First-principles data

orthorhombic Sc$_2$Pt$_4$AlGe (Amm2), neutral Al on the Pt site (next to 1 Al, 2 Ge, 4 Pt and 4 Sc), 24-site supercell, all Δμ = 0 relative to the elemental phases by DFT-LDA (remark: doubtful: it includes the strain energy of another functional's geometry) -> formation enthalpy 0.90 eV
orthorhombic Hf$_4$IrZn$_3$ (Pmmm), neutral interstitial N, 32-site supercell, all Δμ = 0 relative to the elemental phases by GGA-PBEsol -> formation enthalpy -1.90 eV
trigonal Sr$_2$Ca$_4$La (P3m1), neutral Ca vacancy defect (next to 6 Ca and 6 Sr), 28-site supercell, all Δμ = 0 relative to the elemental phases by GGA-PBEsol -> formation enthalpy 1.09 eV
RuPdGaAl (Pmmm), neutral Ru-on-Al antisite, 32-atom cell, from the pure elements by HSE (remark: doubtful: it includes the strain energy of another functional's geometry) -> formation enthalpy 3.58 eV
cubic TiRuAl$_2$ (F-43m), neutral Ti on the Ru site, 32-site supercell, all Δμ = 0 relative to the elemental phases by GGA-PBEsol -> formation enthalpy 2.52 eV
W2Ir5Pt (Amm2), neutral Pt vacancy, 32-atom cell, from the pure elements by GGA-PBEsol -> formation enthalpy 2.24 eV
monoclinic Ba$_3$Mg$_2$Al$_7$ (C2/m), neutral interstitial H, 36-site supercell, all Δμ = 0 relative to the elemental phases by GGA-PBEsol -> formation enthalpy -0.02 eV
tetragonal Ca$_6$AuAg (I4/mmm), neutral interstitial H, 32-site supercell, all Δμ = 0 relative to the elemental phases by PET-OMAD-S (machine-learned potential) -> formation enthalpy -0.79 eV
Sc5In3N8 (Pmmm), neutral N vacancy (site 1 of 4), 32-atom cell, from the pure elements by MACE-MPA-0 (machine-learned potential) -> formation enthalpy 1.16 eV
orthorhombic RuWO$_5$ (Amm2), neutral Ru vacancy defect, 28-site supercell, all Δμ = 0 relative to the elemental phases by r²SCAN -> formation enthalpy 4.19 eV
cubic Rb$_2$AgCoCl$_6$ (Fm-3m), neutral Ag vacancy defect, 40-site supercell, all Δμ = 0 relative to the elemental phases by PET-OMat-S (machine-learned potential) -> formation enthalpy 0.46 eV
HfSeTe, neutral Se vacancy defect (site 2 of 3) in a sheet, 27-site supercell, all Δμ = 0 relative to the elemental phases by r²SCAN -> formation enthalpy 3.87 eV